According to r2SCAN+rVV10, a full inhibitor layer of bis(dimethylamino)dimethylsilane (bound by SiMe2(NMe2)2 → SiC6H17N2* + ½ H2) on bare Ru(0001) surface (1.9 molecules per nm² in a 1.57 nm² surface cell) has an E_vac − EF of 2.97 eV.
According to rev-vdW-DF2, an adlayer of TiCp on Si-terminated C49-TiSi2(021) (axes a < c < b) (1.36 nm² cell) (remark: at best metastable in rev-vdW-DF2; a forced packing, past saturation) has an eΦ at an adsorbate coverage of 5.2 per nm² of 3.56 eV and a mean atoms-in-molecules (Bader) net charge per adsorbate at 5.2 per square nanometre of 0.47 e.
At the rev-vdW-DF2 level, the iridium (211) surface with adsorbed CHC (1.09 nm² of surface per periodic cell) shows an eΦ at an adsorbate coverage of 0.9 per nm² of 5.34 eV, a mean atoms-in-molecules (Bader) net charge per adsorbate at 0.9 per square nanometre of -0.51 e, an eΦ at an adsorbate coverage of 2.7 per nm² of 4.96 eV, a mean atoms-in-molecules (Bader) net charge per adsorbate at 2.7 per square nanometre of -0.51 e, an eΦ at an adsorbate coverage of 3.7 per nm² of 4.77 eV and a mean atoms-in-molecules (Bader) net charge per adsorbate at 3.7 per square nanometre of -0.51 e.
At the PBEsol on rescaled r2SCAN geometries level, a freestanding 0.43-nm-diameter nanowire oriented along the [2-1-10] direction of hexagonal tungsten carbide (WC) in P-6m2, No. 187 (4 atoms per unit cell, composition W2C2) (remark: this method missed its lab check on elements' work functions; partly reconstructed from the ideal cut) shows an electron work function of 4.48 eV.
At the rev-vdW-DF2 level, the rhodium (211) surface with adsorbed SiH3 (1.07 nm² of surface per periodic cell) shows an eΦ at an adsorbate coverage of 2.8 per nm² of 5.00 eV and a mean atoms-in-molecules (Bader) net charge per adsorbate at 2.8 per square nanometre of 0.56 e.
At the r2SCAN+rVV10 level, Mo(100) slab, initially bare, with N surface coverage of 5.1 atoms per square nanometre (simulation cell with a 0.79 nm² cross-section parallel to the surface) (remark: r2SCAN+rVV10's magnetism here may be an artefact; this method missed its lab check on level shifts) shows a φ of 3.47 eV and a ΔΦ relative to the unmodified surface of -0.68 eV.
According to rev-vdW-DF2, an adlayer of TiCp on Al-terminated Al3Ti(110) (1.87 nm² of surface per periodic cell) has an eΦ at an adsorbate coverage of 0.5 per nm² of 4.14 eV, a mean atoms-in-molecules (Bader) net charge per adsorbate at 0.5 per square nanometre of 0.57 e, an eΦ at an adsorbate coverage of 1.1 per nm² of 4.03 eV, a mean atoms-in-molecules (Bader) net charge per adsorbate at 1.1 per square nanometre of 0.42 e, an eΦ at an adsorbate coverage of 2.1 per nm² of 3.89 eV and a mean atoms-in-molecules (Bader) net charge per adsorbate at 2.1 per square nanometre of 0.40 e.
At the rev-vdW-DF2 level, CO-covered Ni/Si-terminated NiSi(010) (b < a < c setting) (1.16 nm² of surface per periodic cell) shows an eΦ at an adsorbate coverage of 6.9 per nm² of 5.87 eV, a mean atoms-in-molecules (Bader) net charge per adsorbate at 6.9 per square nanometre of -0.74 e, an eΦ at an adsorbate coverage of 8.7 per nm² of 5.96 eV, a mean atoms-in-molecules (Bader) net charge per adsorbate at 8.7 per square nanometre of -0.41 e, an eΦ at an adsorbate coverage of 10.4 per nm² of 5.80 eV and a mean atoms-in-molecules (Bader) net charge per adsorbate at 10.4 per square nanometre of -0.61 e.
According to r2SCAN, a free-standing 1.23 nm thick (111) film of CoSi2 in Fm-3m (12 atomic layers, both faces Si-terminated and cut 0.77 Å above the next Co layer, with 8.2 Cl atoms/nm² adsorbed in an ordered layer on the top face) (remark: this method missed its lab check on elements' work functions) has a mean work function φ (upper and lower surfaces) of 5.46 eV.
At the r2SCAN+rVV10 level, the bare Cu(111) surface (cell footprint 0.88 nm²) shows an E_vac − EF of 4.93 eV.
At the r2SCAN+rVV10 level, an inhibitor layer of dichlorodimethylsilane (bound by SiMe2Cl2 → SiC2H6* + 2 Cl*) on bare W(110) surface (0.7 molecules per nm² in a 1.48 nm² surface cell) (remark: its electronic state is in doubt) shows an E_vac − EF of 4.43 eV.
At the rev-vdW-DF2 level, atomic O adlayer on Si-terminated Mo3Si(110) (1.35 nm² of surface per periodic cell) (remark: the surface itself rearranges) shows an eΦ at an adsorbate coverage of 20.7 per nm² of 7.02 eV and a mean atoms-in-molecules (Bader) net charge per adsorbate at 20.7 per square nanometre of -1.32 e.
At the rev-vdW-DF2 level, an adlayer of (CH3)3CN on Al-terminated Al3Ta(110) (1.86 nm² cell) (remark: the surface itself rearranges; at best metastable in rev-vdW-DF2; lies above a mixture of thinner and denser layers in rev-vdW-DF2; may be far too high, as forms that rebuild the surface were set aside) shows an eΦ at an adsorbate coverage of 4.8 per nm² of 3.67 eV.
According to rev-vdW-DF2, atomic H adlayer on Al/Ru-terminated RuAl(110) (1.01 nm² of surface per periodic cell) has an eΦ at an adsorbate coverage of 1.0 per nm² of 4.92 eV, a mean atoms-in-molecules (Bader) net charge per adsorbate at 1.0 per square nanometre of -0.38 e, an eΦ at an adsorbate coverage of 3.9 per nm² of 4.94 eV, a mean atoms-in-molecules (Bader) net charge per adsorbate at 3.9 per square nanometre of -0.40 e, an eΦ at an adsorbate coverage of 7.9 per nm² of 5.04 eV and a mean atoms-in-molecules (Bader) net charge per adsorbate at 7.9 per square nanometre of -0.39 e.
At the PBEsol level, a free-standing 0.58 nm diameter [111] nanowire of Pt in Fm-3m (12 atoms per repeat) (remark: this method missed its lab check on elements' work functions) shows an electron work function of 5.39 eV.
According to RPBE on rescaled r2SCAN geometries, a freestanding 0.77-nm-diameter nanowire oriented along the [110] direction of tetragonal tantalum phosphide (TaP) in I41md, No. 109 (14 atoms per unit cell, composition Ta7P7) (remark: this method missed its lab check on elements' work functions; partly reconstructed from the ideal cut) has an electron work function of 4.31 eV.
According to r2SCAN, a freestanding 0.57-nm-diameter nanowire oriented along the [010] direction of orthorhombic platinum silicide (PtSi) in Pnma, No. 62 (6 atoms per unit cell, composition Pt3Si3) (remark: this method missed its lab check on elements' work functions; magnetic here, unlike the bulk, perhaps spuriously) has an electron work function of 4.70 eV.
At the rev-vdW-DF2 level, P(CH3)3 overlayer on θ-CuAl2(001) with Al termination (1.46 nm² of surface per periodic cell) shows an eΦ at an adsorbate coverage of 0.7 per nm² of 3.23 eV, a mean atoms-in-molecules (Bader) net charge per adsorbate at 0.7 per square nanometre of -0.10 e, an eΦ at an adsorbate coverage of 1.4 per nm² of 2.69 eV, a mean atoms-in-molecules (Bader) net charge per adsorbate at 1.4 per square nanometre of -0.13 e, an eΦ at an adsorbate coverage of 2.1 per nm² of 2.32 eV and a mean atoms-in-molecules (Bader) net charge per adsorbate at 2.1 per square nanometre of -0.16 e.
At the RPBE//r2SCAN+rVV10 level, TiN(100) + 22.4 H/nm² (adsorbed on the bare surface) (simulation cell with a 0.71 nm² cross-section parallel to the surface) (remark: a rebuilt layer, which a real surface needn't reach) shows a φ of 2.42 eV and a ΔΦ relative to the unmodified surface of -0.22 eV.
According to rev-vdW-DF2, C/MoSi2(10-11) (atomic adlayer, Si-terminated hexagonal-phase substrate) (1.07 nm² of surface per periodic cell) (remark: the surface itself rearranges; lies above a mixture of thinner and denser layers in rev-vdW-DF2) has an eΦ at an adsorbate coverage of 9.4 per nm² of 4.50 eV and a mean atoms-in-molecules (Bader) net charge per adsorbate at 9.4 per square nanometre of -2.24 e.
At the PBEsol on rescaled r2SCAN geometries level, a freestanding 0.76-nm-diameter nanowire oriented along the [110] direction of cubic aluminum (Al) in Fm-3m, No. 225 (8 atoms per unit cell) (remark: this method missed its lab check on elements' work functions) shows an electron work function of 4.26 eV.
At the r2SCAN+rVV10 level, one Mo atom on free-standing pristine monolayer 1T-TiS2 (where it lands, in a periodic sheet of 48 atoms) shows a WF, atom side of 5.39 eV.
At the rev-vdW-DF2 level, lone Pt atom on a substrate-free pristine 1H-NbS2 single layer (adatom binding site, substrate supercell of 48 atoms) shows a WF, atom side of 5.89 eV.
According to rev-vdW-DF2, atomic Cl adlayer on Si-terminated NbSi2(10-12) (1.53 nm² of surface per periodic cell) (remark: the surface itself rearranges) has an eΦ at an adsorbate coverage of 6.5 per nm² of 5.18 eV, a mean atoms-in-molecules (Bader) net charge per adsorbate at 6.5 per square nanometre of -0.70 e, an eΦ at an adsorbate coverage of 7.8 per nm² of 5.55 eV, a mean atoms-in-molecules (Bader) net charge per adsorbate at 7.8 per square nanometre of -0.67 e, an eΦ at an adsorbate coverage of 9.1 per nm² of 5.21 eV and a mean atoms-in-molecules (Bader) net charge per adsorbate at 9.1 per square nanometre of -0.68 e.